Computed values

Calculations on an O atom (bonded to 3 In; 2.97 Å from the defect) at an O vacancy (charge +2; the missing O was bonded to 4 In; nearest metals In at 2.0 Å, In at 2.4 Å, In at 2.5 Å, In at 2.7 Å and In at 3.2 Å) in non-crystalline In2O3 with DFT (r2SCAN) (remark: such values missed their lab check; a learned potential made the glass; includes a lasting rearrangement of the glass) yield a C_Q (e²qQ/h) of ¹⁷O of 5.01 MHz and a quadrupolar asymmetry parameter η_Q of 0.46.
With transition-state theory on r2SCAN+rVV10, we obtain for the reaction O-H* + HfCp(NMe2)3 → O-Hf(C5H5)(NMe2)2* + HNMe2 (HfCp(NMe2)3 = (cyclopentadienyl)tris(dimethylamido)hafnium) on Cu2O(100) slab with 5.6 bridge-bonded OH per nm² (native Cu oxide model) (surface cell area 1.43 nm², p = 10 Pa) (remark: this method missed its lab check on sticking probabilities) a common logarithm of the net per-site reaction rate in s⁻¹ at 150 °C, competition from other reactions ignored of 4.1, a common logarithm of the net per-site reaction rate in s⁻¹ at 250 °C, competition from other reactions ignored of 4.1, a common logarithm of the net per-site reaction rate in s⁻¹ at 350 °C, competition from other reactions ignored of 3.9 and a common logarithm of the net per-site reaction rate in s⁻¹ at 450 °C, competition from other reactions ignored of 3.2.